Simulation summary

Calculations on As2Cu4K [R-3m] (r²SCAN geometry) with PBEsol + Boltzmann transport with a constant relaxation time (remark: the same calculation in r2SCAN missed its lab check on Hall coefficients for a constant mean free path; the mean Hall coefficient's sign depends on the scattering that is assumed; so anisotropic that a polycrystal's value can lie far from the mean; numerically unsure, as it hardly conducts in one direction) yield an ordinary low-field Hall coefficient RH for B ∥ a at 295 K (negative for electrons) of -0.970 ×10⁻¹⁰ m³/C, a low-field ordinary Hall coefficient RH at 295 K for B ∥ c of 3.33 ×10⁻¹⁰ m³/C and an ordinary Hall coefficient R0 in the weak-field limit at 295 K, averaged over directions (negative for electron-like carriers) of 0.465 ×10⁻¹⁰ m³/C.
With LAK + Boltzmann transport with a constant mean free path, we obtain for AsMgPt5 [P4/mmm] (r²SCAN geometry) (remark: the same calculation in r2SCAN missed its lab check) an ordinary low-field Hall coefficient RH for B ∥ a at 295 K (negative for electrons) of 4.98 ×10⁻¹⁰ m³/C, a low-field ordinary Hall coefficient RH at 295 K for B ∥ c of 2.63 ×10⁻¹⁰ m³/C and an ordinary Hall coefficient R0 in the weak-field limit at 295 K, averaged over directions (negative for electron-like carriers) of 4.20 ×10⁻¹⁰ m³/C.
Calculations on cubic NbO3Sr (r²SCAN geometry) with r²SCAN + spin-orbit coupling + Boltzmann transport with a constant mean free path (remark: the same calculation in r2SCAN missed its lab check) yield an ordinary Hall coefficient for ωcτ ≪ 1 at 295 K (RH < 0 for electrons) of -3.09 ×10⁻¹⁰ m³/C.
With LAK + Boltzmann transport with a constant relaxation time, we obtain for La7Ni16 [I-42m] (r²SCAN geometry) (remark: the same calculation in r2SCAN missed its lab check on Hall coefficients for a constant mean free path) an ordinary low-field Hall coefficient RH for B ∥ a at 295 K (negative for electrons) of 7.35 ×10⁻¹⁰ m³/C, a low-field ordinary Hall coefficient RH at 295 K for B ∥ c of 4.90 ×10⁻¹⁰ m³/C and an ordinary Hall coefficient R0 in the weak-field limit at 295 K, averaged over directions (negative for electron-like carriers) of 6.53 ×10⁻¹⁰ m³/C.
Calculations on NaO4Pd3 [Pm-3n] (r²SCAN geometry) with PBEsol + Boltzmann transport with a constant relaxation time (remark: the same calculation in r2SCAN missed its lab check on Hall coefficients for a constant mean free path) yield an ordinary Hall coefficient for ωcτ ≪ 1 at 295 K (RH < 0 for electrons) of 1.58 ×10⁻¹⁰ m³/C.
Calculations on LaOsSi3 [I4mm] (r²SCAN geometry) with HSE06 + Boltzmann transport with a constant mean free path (remark: the same calculation in r2SCAN missed its lab check) yield an ordinary low-field Hall coefficient RH for B ∥ a at 295 K (negative for electrons) of 1.07 ×10⁻¹⁰ m³/C, a low-field ordinary Hall coefficient RH at 295 K for B ∥ c of 1.86 ×10⁻¹⁰ m³/C and an ordinary Hall coefficient R0 in the weak-field limit at 295 K, averaged over directions (negative for electron-like carriers) of 1.33 ×10⁻¹⁰ m³/C.
Calculations on In2Pt [Fm-3m] (r²SCAN geometry) with r²SCAN + spin-orbit coupling + Boltzmann transport with a constant mean free path (remark: the same calculation in r2SCAN missed its lab check) yield an ordinary Hall coefficient for ωcτ ≪ 1 at 295 K (RH < 0 for electrons) of 0.675 ×10⁻¹⁰ m³/C.
With r²SCAN + spin-orbit coupling + Boltzmann transport with a constant mean free path, we obtain for Ba2Bi3 [Immm] (r2SCAN-optimized geometry with lattice parameters a < b < c) (remark: the same calculation in r2SCAN missed its lab check; without dispersion, so weakly bound layers or chains may lie too far apart; a component's sign depends on the scattering that is assumed; so anisotropic that a polycrystal's value can lie far from the mean) an ordinary low-field Hall coefficient RH for B ∥ a at 295 K (negative for electrons) of -13.7 ×10⁻¹⁰ m³/C, an ordinary low-field Hall coefficient RH for B ∥ b at 295 K (negative for electrons) of 4.32 ×10⁻¹⁰ m³/C, a low-field ordinary Hall coefficient RH at 295 K for B ∥ c of 9.96 ×10⁻¹⁰ m³/C and an ordinary Hall coefficient R0 in the weak-field limit at 295 K, averaged over directions (negative for electron-like carriers) of 0.200 ×10⁻¹⁰ m³/C.
Calculations on LuPt2Si2 [I4/mmm] (r²SCAN geometry) with LAK + Boltzmann transport with a constant mean free path (remark: the same calculation in r2SCAN missed its lab check; a component's sign depends on the scattering that is assumed) yield an ordinary low-field Hall coefficient RH for B ∥ a at 295 K (negative for electrons) of 1.99 ×10⁻¹⁰ m³/C, a low-field ordinary Hall coefficient RH at 295 K for B ∥ c of 0.313 ×10⁻¹⁰ m³/C and an ordinary Hall coefficient R0 in the weak-field limit at 295 K, averaged over directions (negative for electron-like carriers) of 1.43 ×10⁻¹⁰ m³/C.
With LAK + Boltzmann transport with a constant relaxation time, we obtain for IrSnZr [P-62m] (r²SCAN geometry) (remark: the same calculation in r2SCAN missed its lab check on Hall coefficients for a constant mean free path; so anisotropic that a polycrystal's value can lie far from the mean; numerically unsure, as it hardly conducts in one direction) an ordinary low-field Hall coefficient RH for B ∥ a at 295 K (negative for electrons) of 11.7 ×10⁻¹⁰ m³/C, a low-field ordinary Hall coefficient RH at 295 K for B ∥ c of 64.8 ×10⁻¹⁰ m³/C and an ordinary Hall coefficient R0 in the weak-field limit at 295 K, averaged over directions (negative for electron-like carriers) of 29.4 ×10⁻¹⁰ m³/C.
Calculations on AsPd2 [Cmc21] (structure optimized with r2SCAN, axes chosen so that b > c > a) with r²SCAN + spin-orbit coupling + Boltzmann transport with a constant relaxation time (remark: the same calculation in r2SCAN missed its lab check on Hall coefficients for a constant mean free path) yield an ordinary low-field Hall coefficient RH for B ∥ a at 295 K (negative for electrons) of -12.1 ×10⁻¹⁰ m³/C, an ordinary low-field Hall coefficient RH for B ∥ b at 295 K (negative for electrons) of 1.20 ×10⁻¹⁰ m³/C, a low-field ordinary Hall coefficient RH at 295 K for B ∥ c of 1.74 ×10⁻¹⁰ m³/C and an ordinary Hall coefficient R0 in the weak-field limit at 295 K, averaged over directions (negative for electron-like carriers) of -3.06 ×10⁻¹⁰ m³/C.
With r²SCAN + spin-orbit coupling + Boltzmann transport with a constant relaxation time, we obtain for B3Os2 [P63/mmc] (r²SCAN geometry) (remark: the same calculation in r2SCAN missed its lab check on Hall coefficients for a constant mean free path) an ordinary low-field Hall coefficient RH for B ∥ a at 295 K (negative for electrons) of 4.29 ×10⁻¹⁰ m³/C, a low-field ordinary Hall coefficient RH at 295 K for B ∥ c of -0.698 ×10⁻¹⁰ m³/C and an ordinary Hall coefficient R0 in the weak-field limit at 295 K, averaged over directions (negative for electron-like carriers) of 2.62 ×10⁻¹⁰ m³/C.